Computed values

PbSnBeMgP4 (I-4, #82) by r2SCAN meta-GGA -> elastic tensor component C33 107.5 GPa, elastic tensor component C44 46.67 GPa, mixing enthalpy with respect to I-4 MgBeSn2P4 and I-4 MgBePb2P4 6.635 meV atom⁻¹, Poisson's ratio ν_H in the Hill approximation 0.268, polycrystalline P-wave velocity 5.111 km/s, transverse elastic wave velocity in the polycrystal 2.876 km/s
Fe5As (Cmmm), (010) surface, 5.9 Å film by HSE06 hybrid DFT -> density of electronic states g(E) within roughly 0.2 eV on either side of the Fermi level 0.359 states/eV per atom, spin polarisation of the electronic states near the Fermi level -4.62 %, largest local spin magnetic moment μ_spin 3.218 Bohr magnetons
LaCu2P2 (lanthanum copper phosphide), film, in (10-11) orientation,, ~12 Å thick, indexed on the ordered crystal's axes, outermost La replaced by Hf by GGA-PBEsol -> calculated energy band gap 0.00 eV
ordered Bi2S0.5Se2.5 (Cm, #8) by PET-MAD-S 1.6+D3(BJ) (machine-learned potential) -> enthalpy of formation -0.46 eV/atom